At the harmonic transition-state theory on r2SCAN+rVV10//rev-vdW-DF2 level, the reaction CHCHCHCHC* → CHCHCHC* + CH* on Al/Rh-terminated RhAl(110) (remark: the same calculation in rev-vdW-DF2 missed its lab check on barriers) shows a log10 of the rate constant of the forward reaction in s⁻¹ at 200 °C of -3.4, a log10 of the rate constant of the forward reaction in s⁻¹ at 300 °C of -0.6, a log10 of the rate constant of the forward reaction in s⁻¹ at 400 °C of 1.4 and a base-10 logarithm of the per-site reverse rate constant in s⁻¹ at 300 °C and unit coverages of 4.2.
According to r2SCAN with HSE06 band edges, B on In's site in ZnInGaO4 [R3m] (in the growth that favours it most, with chemical potentials relative to the elements of -2.19 eV for B and -0.02 eV for In) (remark: not checked against measurements) has an E_f(q = +2, EF = E_VBM) of 1.68 eV, an E_f(q = 0, EF = E_VBM) of 2.96 eV and a midgap formation energy of 2.96 eV.
At the HSE06 ΔSCF on r2SCAN geometries level, an O atom (neighbours Zn at 2.02 Å (which has 5 O), In at 2.12 Å (5 O), In at 2.19 Å (6 O), In at 2.23 Å (6 O); 2.54 Å from the defect) at an O vacancy (charge 0; the missing O was bonded to 4 In; nearest metals In at 1.7 Å, In at 2.3 Å, In at 2.6 Å, In at 2.7 Å and Ga at 3.4 Å) in amorphous oxide with a metal composition of In:Ga:Zn = 10:1:1 (remark: not checked against measurements; a learned potential made the glass; it may ionize in a larger cell) shows an O 1s core-level binding energy shift relative to the O average in the defect-free film of -0.38 eV.
At the DFT-HSE06 level, an O vacancy with added N near the interface of amorphous Al2O3 on amorphous InGaZnO4 (1.2 Å into the amorphous Al2O3 from interface 1) (remark: one site in one model; this method missed its lab check) shows an isotropic N-14 hyperfine coupling constant of the atom with the largest spin density, charge state +2 of 24.5 MHz.
According to PBEsol ΔSCF on r2SCAN+rVV10 geometries, a surface O atom (bonded to 6 La; 1.9 Å below the adsorbate-free surface's top heavy atom) beside the adsorbed product of the step Hf(NMe2)4 → Hf(NMe2)3* + NMe2* on bare hexagonal La2O3(0001) (coverage 0.83 per nm²) (remark: its lab check passed, but had no case like this; the substrate's O line converged slowly; the product may have lower forms; a little less sure, as it converged slowly) has an EB(O 1s) − EB(substrate O 1s) of -0.25 eV.
At the HSE06 on r2SCAN geometries level, an O atom (bonded to 3 In; 1.50 Å from the defect) at interstitial H (charge +1; as a hydroxyl; nearest metals Zn at 2.2 Å, Zn at 2.4 Å, Zn at 2.5 Å, In at 2.6 Å and In at 2.7 Å) in amorphous indium-zinc oxide (1:1 In:Zn) (remark: such values missed their lab check; a learned potential made the glass; includes a lasting rearrangement of the glass) shows a ¹⁷O quadrupolar coupling constant C_Q of 4.20 MHz.
According to DFT-PBEsol, wurtzite Zn0.67Mg0.33O with Sn on 2.08% of the cation sites and compensating vacancies on 2.08% of the cation sites (stress-free, one quasi-random Zn30Mg16SnO48 cell, single domain) (remark: the same calculation in r2SCAN+rVV10 missed its lab check; linear only in small strains; functionals disagree widely) has a d33,f piezo coefficient of a clamped thin film (c-axis direction) of 15.40 pm/V.
According to r2SCAN + transition-state theory with r2SCAN vibrations, a Nb vacancy defect in NbSi2 (niobium disilicide) [No. 180] (remark: this method missed its lab check on diffusion in compounds; a lower path may exist) has a log10 of the basal-plane defect diffusion coefficient in cm²/s at 300 °C of -41.8.
At the DFT-r2SCAN level, a near-interface oxygen vacancy with H and F added to it in the a-SiO2/a-InGaZnO4 stack (model 2) (0.4 Å into the a-SiO2 from interface 1) (remark: one site in one model; includes a wider rearrangement of the stack; its depth differs with its charge; not checked against measurements) shows a passivation reaction energy (negative if exothermic) exchanging atoms with H2 molecules and F2 molecules, Fermi level at mid-gap of amorphous InGaZnO4 of -7.09 eV and a passivation reaction energy (negative if exothermic) from HF (Fermi level at mid-gap of amorphous InGaZnO4) of -4.27 eV.
At the ωB97M-V//ωB97X-D3(BJ) level, gaseous InH2(NMe3) (name: dihydrido(trimethylamine)indium) shows an In 5p character of the orbital vacated on vertical ionization of 55 %, an In 5s character of the orbital vacated on vertical ionization of 21 %, a H 1s character of the orbital vacated on vertical ionization of 15 %, a hole-orbital weight outside the occupied free-atom shells (vertical ionization) of 7 % and a root-mean-square orbital radius r_rms of the electron removed by vertical ionization of 1.9 Å.
According to transition-state theory on rev-vdW-DF2//r2SCAN+rVV10, the reaction O-H* + AlMe2(OiPr) → O-AlMe2* + iPrOH (AlMe2(OiPr) = isopropoxodimethylaluminium) on amorphous HfO2 with 6.7 OH/nm² (10 Pa gas pressure, 1.19 nm² cell) (remark: this method missed its lab check on sticking probabilities; includes a rearrangement of the surface; one patch of a glass that a learned potential made) has a log10(net TOF / s⁻¹) at 150 °C, without competing reactions of 4.4, a log10(net TOF / s⁻¹) at 250 °C, without competing reactions of 4.3, a log10(net TOF / s⁻¹) at 350 °C, without competing reactions of 4.3 and a log10(net TOF / s⁻¹) at 450 °C, without competing reactions of 4.3.
According to PBEsol on r2SCAN+rVV10 geometries, a wurtzite-phase GaN (0001) layer between two grounded Mo-terminated MoN (0001) contacts (8 cation planes thick, NiAs-type MoN strained to fit the film, single domain) (remark: the same calculation in r2SCAN+rVV10 missed its lab check; an interface reacted; carriers spilled into the film in r2SCAN+rVV10, so barriers and fields reflect a pinned band edge, not the interface; includes any change in the interface's bonding) has an n-type Schottky barrier for P away from the electrode relative to P toward it of -0.52 eV.
At the HSE06//r2SCAN+rVV10 level, the reaction N(surface) + 3 HF(g) → 3 F(surface) + NH3(g) on rearranged bare (0001) surface of β-Si3N4 after fluorine replaces 5.3 nitrogen atoms per square nanometer in a ratio of 3 F to one N (1.50 nm² slab cell) (remark: not checked against measurements; a rebuilt layer, which a real surface needn't reach; its edge-sharing tetrahedra may be unusually reactive) shows a mean reaction energy between zero coverage and this coverage of -5.37 eV and an average reaction energy from 4.0 per nm² to this coverage of -2.73 eV.
According to DFT-r2SCAN, polar o-Hf0.5Zr0.5O2 with 6.25% of the cations replaced by Y and 1.56% of the O sites left vacant as compensation (biaxially strained (-3%) (111) film, one Hf15Zr15Y2O63 special quasi-random supercell, monodomain state, direction 1 the long axis and direction 3 the polar axis, with P measured from fluorite) (remark: not checked against measurements) has a piezoelectric stress constant e33 of -1.95 C/m², a piezoelectric stress constant e31 of -0.63 C/m², a piezoelectric stress constant e32 of -1.84 C/m², a piezoelectric stress constant e15 of -0.03 C/m² and a piezoelectric stress constant e24 of 0.87 C/m².
At the r2SCAN-D4//ωB97X-D3(BJ) level, the gas-phase dissociation Ir(hfac)(CO)2 → Ir(CO)2 + hfac (hfac: hexafluoroacetylacetonato) (remark: not checked against measurements) shows a dissociation energy at 0 K of 4.86 eV.
According to r2SCAN-D4//ωB97X-D3(BJ), the gas-phase dissociative ionization e⁻ + ZrCp(NH2)3 → Zr(NH2)3 + Cp⁺ + 2 e⁻ (remark: not checked against measurements) has a minimum energy thermochemically required for the reaction at 0 K of 12.07 eV.